{"formula": "tetragonal Mg₃Zn₂Te₅", "sg": "I-4m2", "xc": "HSE", "density ρ [g/cm3]": 4.392, "mean distance to the closest neighbouring atom [Å]": 2.725, "a-axis length [Å]": 4.466, "length of lattice vector c [Å]": 31.91, "average nearest-neighbor distance at the 4-coordinate Mg site [Å]": 2.785}
{"formula": "tetragonal BaZnGa₂Al", "sg": "I-4m2", "xc": "GGA-PBEsol", "lowest zone-centre optic mode frequency (negative when imaginary) [cm^-1]": 73.67, "phonon-limited basal-plane resistivity at room temperature [micro-ohm cm]": 19.76, "c-axis electron-phonon resistivity at room temperature [micro-ohm cm]": 29.16, "λep": 0.422, "average distance an electron travels between collisions at room temperature [nm]": 8.334}
{"formula": "trigonal AlGa₃P₃Sb", "sg": "P3m1", "xc": "r²SCAN", "computed lowest direct bandgap [eV]": 0.158}
{"formula": "orthorhombic HfTi₂SiO₈", "sg": "Cmm2", "xc": "r2SCAN+D3(BJ)-ATM", "computed band gap [eV]": 2.13}